Calculated properties

## wurtzite AlN (space group P6₃mc, no. 186), Ca_{Al}–Ti_{Al} complex, charge -1, spin 1/2, about Cs symmetry, nucleus: Al with 4 N at 1.86 to 1.90 Å, 3.15 Å from the atom with the most spin, mean of 2 alike
HSE06 results
remark: the isotropic part lacks core polarization
a_iso(²⁷Al): 13.7 MHz
²⁷Al anisotropic hyperfine constant b (A∥ = a + 2b): 1.02 MHz

## sapphire (Al₂O₃), point defect Re_{Al}, charge -1, spin 1/2, about C1 symmetry, nucleus: Al with 6 O at 1.81 to 1.98 Å, 3.47 Å from the atom with the most spin
DD-PBE0 on HSE06 geometries results
remark: the isotropic part lacks core polarization
a_iso(²⁷Al): 10.8 MHz
²⁷Al anisotropic hyperfine constant b (A∥ = a + 2b): 0.93 MHz